Simulation summary

theta-Al2O3 (space group C2/m, monoclinic), pair made of a N atom occupying an O lattice site and a Ga atom occupying an Al lattice site, charge 0, spin 1/2, on the Al site with 4 O at a mean 1.77 Å and the O site with 3 Al at a mean 1.79 Å, about C1 symmetry, nucleus: Al with 3 O at 1.75 to 1.79 Å and 1 N at 1.82 Å, 1.82 Å from the atom with the most spin
functional: DD-PBE0 on HSE06 geometries
remark: the isotropic part lacks core polarization
isotropic component of the aluminum-27 hyperfine interaction: -35.4 MHz
²⁷Al dipolar hyperfine coupling b (A_∥ = a_iso + 2b): -0.79 MHz

wurtzite AlN (space group P6_3mc, hexagonal), pair made of a Ti atom occupying an Al lattice site and a Sc atom occupying an Al lattice site, charge -1, spin 1, about Cs symmetry, nucleus: Al with 4 N at 1.86 to 1.90 Å, 2.92 Å from the atom with the most spin, mean of 2 alike
functional: HSE06
remark: the isotropic part lacks core polarization
isotropic component of the aluminum-27 hyperfine interaction: 5.56 MHz
²⁷Al dipolar hyperfine coupling b (A_∥ = a_iso + 2b): 0.39 MHz